{"formula": "Bi₆O₆TeBr₄", "sg": "I4/mmm", "xc": "HSE06+D3", "remark": "relaxed again to a c axis 11% shorter than its try's, with a line 92% as strong at 131 cm⁻¹", "wavenumber of the strongest Raman band above 50 cm⁻¹ at the HSE06 level [cm^-1]": 69}
{"formula": "NaMgH3", "sg": "Pnma", "xc": "HSE06", "remark": "with a line 66% as strong at 361 cm⁻¹", "wavenumber of the strongest Raman band above 50 cm⁻¹ at the HSE06 level [cm^-1]": 555}